Task: estimate the HSE06+D3 result for H₂Se₃TeY₂ (#6).
Answer: mean shortest distance from Se to any other atom 1.948 Å and mean shortest distance from Te to any other atom 2.935 Å

Q: What does r²SCAN give for ordered InP₀.₄As₀.₄Sb₀.₂ (#8) (uniaxial strain ∥ [100]: -0.8%)?
A: The longest center-to-vertex distance in the P coordination polyhedron is 2.594 Å and the average lateral strain is 0.191 %.

Q: What does optPBE-vdW give for lithium silver bismuth sulfide (Li₂AgBiS₄) (#121)?
A: The volume is 24 Å³/atom.

Task: estimate the r²SCAN result for intermetallic RhNiHg₂ (#123).
Answer: average DOS within approximately ±0.2 eV of the Fermi level 0.293 states/eV per atom and average Fermi velocity 6.061 10⁵ m/s